Calculated properties

Q: What does ωB97M-V//ωB97X-D3(BJ) give for gaseous Ti(NEtMe)⁺ (triplet, rearranged, cation of: (ethylmethylamido)titanium) (remark: the singlet is spin-contaminated, so the true gap is probably about twice this)?
A: The electronic energy difference (singlet minus triplet) is 0.38 eV.

Q: What does r2SCAN-D4//ωB97X-D3(BJ) give for gaseous RuF(CO)⁻ (triplet, anion of: carbonylfluororuthenium) (remark: the singlet is spin-contaminated, so the true gap is probably about twice this)?
A: The electronic energy difference (singlet minus triplet) is 0.36 eV.

Q: What does B2GP-PLYP-D3(BJ)//ωB97X-D3(BJ) give for gaseous Mo(NtBu)H2 (name: (tert-butylimido)dihydridomolybdenum) (remark: the singlet is spin-contaminated, so the true gap is probably about twice this)?
A: The electronic energy difference (singlet minus triplet) is 0.24 eV.

Task: estimate the PBE0-D3(BJ)//ωB97X-D3(BJ) result for gaseous Rh(EtCp) (name: (ethylcyclopentadienyl)rhodium) (remark: the singlet is spin-contaminated, so the true gap is probably about twice this).
Answer: electronic energy difference (singlet minus triplet) 0.26 eV

Q: What does r2SCAN-D4//ωB97X-D3(BJ) give for gaseous NbOCl2⁻ (triplet, anion of: dichlorooxoniobium) (remark: the singlet is spin-contaminated, so the true gap may differ much; a ground state's spin is unsure)?
A: The electronic energy difference (singlet minus triplet) is 0.09 eV.

Q: What does PBE0-D3(BJ)//ωB97X-D3(BJ) give for gaseous FeF(CO)2⁻ (triplet, anion of: dicarbonylfluoroiron) (remark: the singlet is spin-contaminated, so the true gap may differ much)?
A: The electronic energy difference (singlet minus triplet) is 0.54 eV.

Task: estimate the B2GP-PLYP-D3(BJ)//ωB97X-D3(BJ) result for gaseous WCl5⁻ (triplet, anion of: tungsten pentachloride) (remark: the singlet is spin-contaminated, so the true gap is probably about twice this).
Answer: electronic energy difference (singlet minus triplet) 0.34 eV

Q: What does B2GP-PLYP-D3(BJ)//ωB97X-D3(BJ) give for gaseous Ir(NMe2)2⁺ (triplet, cation of: bis(dimethylamido)iridium) (remark: the singlet is spin-contaminated, so the true gap is probably about twice this; a ground state's spin is unsure)?
A: The electronic energy difference (singlet minus triplet) is 0.22 eV.

Task: estimate the r2SCAN-D4//ωB97X-D3(BJ) result for gaseous PtO3 (name: platinum trioxide) (remark: the singlet is spin-contaminated, so the true gap is probably about twice this).
Answer: electronic energy difference (singlet minus triplet) 0.33 eV

Task: estimate the PBE0-D3(BJ)//ωB97X-D3(BJ) result for gaseous NiBr⁺ (triplet, cation of: nickel monobromide) (remark: the singlet is spin-contaminated, so the true gap is probably about twice this; a ground state's spin is unsure).
Answer: electronic energy difference (singlet minus triplet) 0.44 eV

Task: estimate the PBE0-D3(BJ)//ωB97X-D3(BJ) result for gaseous TaHF2 (name: difluorohydridotantalum) (remark: the singlet is spin-contaminated, so the true gap may differ much; a ground state's spin is unsure).
Answer: electronic energy difference (singlet minus triplet) 0.21 eV

Task: estimate the PBE0-D3(BJ)//ωB97X-D3(BJ) result for gaseous NbH4⁻ (triplet, anion of: niobium tetrahydride) (remark: the singlet is spin-contaminated, so the true gap is probably about twice this).
Answer: electronic energy difference (singlet minus triplet) 0.40 eV